At the transition-state theory on r2SCAN+rVV10 level, a single Cu adatom on Ag(111) under 1.5% of biaxial tension (remark: not checked against measurements; only a scale, as the barrier is under 3 kT) shows a rate per path of hopping in the easiest direction (100 °C) of 1.5e+11 s⁻¹, a rate per path of hopping in the easiest direction (250 °C) of 3.2e+11 s⁻¹ and a rate per path of hopping in the easiest direction (400 °C) of 4.9e+11 s⁻¹.
According to RPBE, C diffusion along the Σ17 (410)[001] symmetric tilt grain boundary in fcc Cu (remark: the same calculation in r2SCAN missed its lab check) has an activation energy including any defect formation (along [001]) of 0.63 eV, an activation energy including any defect formation (along [1-40]) of 1.25 eV, an activation energy in the easiest direction minus the bulk's of -0.43 eV and an activation energy in the easiest direction minus the bulk's, plus the segregation energy of -1.18 eV.
According to rev-vdW-DF2, the reaction Ru(Me-amd)2(CO)2* → Ru(Me-amd)2(CO)* + CO* on Al-terminated RuAl(100) precovered with 4.3 C2H5 per nm² (1.61 nm² cell, Me-amd: N,N'-dimethylacetamidinate) has a Ru-C distance in the transition state (breaking bond) of 2.54 Å, a magnitude of the transition state's imaginary frequency (rigid slab) of 102 cm-1, a net Bader charge on the adsorbate in the transition state of -2.76 e and a zero-point correction to the forward barrier of 0.02 eV.
According to optB88-vdW//rev-vdW-DF2, CoCl adsorbed on Si-terminated CoSi2(111) precovered with 3.6 N(CH3)2 per nm² (1.12 nm² cell) (remark: the same calculation in rev-vdW-DF2 missed its lab check on clean surfaces) has a formation energy (against Co(s), HCl(g) and H2(g)) of -1.58 eV and a change in adsorption energy from the clean surface (positive if weaker) of -0.40 eV.
At the r2SCAN+rVV10 level, a bilayer of MoSiGeN4 (N-Ge-N-Mo-N-Si-N from the bottom) on WSi2N4 in AbBcBbA AbBcBbA stacking (sites lettered from the bottom, anions in capitals, strained to a common lattice) (remark: not checked against measurements) shows an energy relative to AbBcBbA BcCaCcB stacking of 70.53 meV per unit cell, an interlayer spacing between the facing atomic planes of 3.429 Å and an electrostatic potential step (vacuum above minus below) of 564.0 mV.
At the DFT (r2SCAN) level, O-site N (N$_{\mathrm{O}}$) in bixbyite In$_2$O$_3$ (M$_{tot}$ = 1 μ_B at q = +2, M$_{tot}$ = 0 μ_B at q = +1) (remark: one charge is never the lowest (negative U)) shows a mass-weighted displacement ΔQ between the charge states (+2/+1) of 2.73 amu^½ Å and a largest displacement of an atom between the charge states (+2/+1) of 0.18 Å.
At the optB88-vdW//rev-vdW-DF2 level, the reaction H2* → 2 H* on Ru(0001) precovered with 3.9 C2H5 per nm² (1.02 nm² cell) (remark: the same calculation in rev-vdW-DF2 missed its lab check on clean surfaces' barriers; any barrier to entering the layer is left out) shows an energy of the transition state relative to the gas-phase reactant of -0.23 eV.
At the rev-vdW-DF2 level, an ordered monolayer of the amine C8H19N (R-NH2 → RNH2*, R = octyl) on clean Ir(111) single-crystal surface (areal density 3.93 nm⁻², 1-molecule supercell) (remark: this kind of calculation missed its lab check) shows a monolayer thickness (from the uncoated surface's top atom to the molecules', not counting H) of 8.9 Å.
According to ωB97M-V/SMD//B3LYP-D4, the second transition state in the aqueous cleavage of the Si-N bond of Si(CH2SiH3)(OH)2-NHSiH3 (a cluster model of SiCN) by H3PO4 with H3O⁺ (3 further explicit waters, etchant at 1 mol/L, its parts already together, associative path; at this point: Si-N breaks) has a Si-N Wiberg bond order (bond to the leaving group) of 0.15, an intrinsic atomic orbital charge on the central Si of 1.79 e and an intrinsic atomic orbital charge on the leaving N of -0.99 e.
At the LAK on r2SCAN geometries level, an O atom (neighbours Ga at 1.87 Å (which has 4 O), Ga at 1.88 Å (4 O), Ga at 1.97 Å (4 O); 1.99 Å from the defect) at an O vacancy (charge +2; the missing O was bonded to 1 In and 2 Ga; nearest metals Ga at 2.1 Å, Ga at 2.3 Å, In at 2.4 Å, Ga at 3.1 Å and Ga at 3.2 Å) in amorphous indium-gallium oxide (1:5 In:Ga) (remark: such values missed their lab check; a learned potential made the glass; includes a lasting rearrangement of the glass) shows a quadrupole coupling C_Q of ¹⁷O of 3.91 MHz and a field-gradient asymmetry η of 0.44.
According to DFT (r2SCAN), N_O with added H near the a-Al$_2$O$_3$/a-In$_3$GaZn$_2$O$_8$ interface (at a depth of 0.1 Å in amorphous In$_3$GaZn$_2$O$_8$ from interface 1) (remark: one site in one model; a metastable level in HSE06; the glass itself may hold the carrier; the passivant doesn't stay bonded at the defect; includes a wider rearrangement of the stack; its depth differs with its charge; the same calculation in HSE06 missed its lab check) has a transition level above valence band of amorphous In3GaZn2O8 (+5/+4) of 1.04 eV.
According to ωB97M-V/SMD//B3LYP-D4, Si-Si scission by NH$_2$O⁻(aq) (Si model cluster: SiH$_2$F-SiH$_3$) (3 additional explicit water molecules, 1 M etchant, associative mechanism) (remark: this method missed its lab check; no saddle was found, so a constrained structure stands in for it) has a Gibbs energy of the first transition state relative to the separated reactants (Si-O forms, 25 °C) of 28.1 kJ/mol.